Calculated properties

At the DFT-r2SCAN level, H at the grain boundary of a Σ13 (431)[-111] symmetric tilt bicrystal of bcc Mo (interstitial occupancy, solute areal density of 0.99×10¹⁴ cm⁻²) shows a smallest distance between an hydrogen atom and any molybdenum atom of 2.03 Å, a Q_Bader of solute H of -0.46 e and an additional expansion perpendicular to the boundary plane vs. the clean boundary of 0.01 Å. At the DFT-r2SCAN level, H trapped at a vacancy of C in Mo2C (space group Pbcn) (H next to 6 Mo) shows a closest H-Mo contact of 2.05 Å and a d(H–V_C) with the vacancy at the nearest ideal C site of 0.02 Å. At the DFT-r2SCAN level, interstitial H (H_i) in molybdenum mononitride (space group No. 62) (additional low-energy H_i geometry, neighbours Mo ×3 and N ×4, nearest pristine-lattice Mo site at 1.73 Å) shows a closest H-Mo contact of 1.74 Å and a closest H-N contact of 1.95 Å.